| formula | space group | theory | remark | calculated Eg [eV] |
|---|---|---|---|---|
| ordered Cd₀.₈Zn₀.₂S | R3m, no. 160 | G0W0 with spin-orbit coupling | - | 2.4 |
| IrHf₂N₂ | P3̄m1, no. 164 | DFT-r2SCAN | - | 0.0 |
| Be₅Hf | P6/mmm, no. 191 | DFT-r2SCAN | - | 0.0 |
| SnAcO | P4/nmm, no. 129 | DFT-HSE06 | - | 0.0 |
| ordered In₀.₁₂₅Ga₀.₈₇₅Sb | F4̄3m, no. 216 | G0W0 with spin-orbit coupling | - | 0.3 |
| TbO₄N | Aem2, no. 39 | DFT-HSE06 | 4f levels left out | 4.7 |
| Ta₂MgSr₃O₉ | P3̄m1, no. 164 | DFT-HSE06 | - | 4.9 |
| In₁₂Sb₃AsO₂₈ | C2/m, no. 12 | DFT-HSE06 | - | 2.4 |